Simulation summary

r2SCAN+rVV10 run on Y5Si3 [P63/mcm] finished: bulk modulus K = 77 GPa
r2SCAN+rVV10 run on InKSe [Pmn21, #31] finished: bulk modulus K = 21 GPa
r2SCAN+U run on LiMoO3 [Cc, #9] finished: bulk modulus K = 137 GPa
r2SCAN+D4 run on WO2 [P63/mmc] finished: bulk modulus K = 112 GPa
r2SCAN meta-GGA run on yttrium tungstate [C2/c, #15] finished: bulk modulus K = 80 GPa
r2SCAN+rVV10 run on Ti3Ru3AsP2 [Cm] finished: bulk modulus K = 224 GPa
r2SCAN+rVV10 run on FO4PbRe [P-1, #2] finished: bulk modulus K = 22 GPa
r2SCAN meta-GGA run on tristrontium tungstate [P21/c, #14] finished: bulk modulus K = 102 GPa
r2SCAN+rVV10 run on CsCuS3Te [P213, #198] finished: bulk modulus K = 13 GPa
r2SCAN meta-GGA run on Al14Ge2La6Sb19Sn18 [P-3m1, #164] finished: bulk modulus K = 51 GPa
r2SCAN meta-GGA run on Eu3O8Ta2 [I41/a, #88] finished: bulk modulus K = 126 GPa
r2SCAN meta-GGA run on Mg2AlTaN4 [Pmn21] finished: bulk modulus K = 151 GPa